Computed values

formula & space group & case & theory & result \\
\hline
Y2Ru3Ge5 & Ibam & - & DFT (r2SCAN) & enthalpy of formation -0.68 eV/atom \\
GaCsOCl$_{2}$ & Pbcm, no. 57 & temperature: 300 & DFT (r2SCAN) & four-phonon scattering fraction for heat-carrying modes at 300 K from the Boltzmann transport equation with r2SCAN 18 %; Λ at κ$_{cum}$/κ$_{L}$ = 0.5 (r2SCAN phonon BTE, 300 K) 5.2 nm \\